| formula | space group | case | functional | result |
|---|---|---|---|---|
| HgNa2F4 | C2/m | (010) facet, 6.8 Å film | PET-MAD-S 1.6 (machine-learned potential) | surface energy 0.45 J/m² |
| AlTa3C2 MAX phase | - | Zr dopant on a Ta site (3-fold site), 1 in 24 | r²SCAN | density of states within about 0.4 eV of the Fermi level 0.225 states/eV per atom |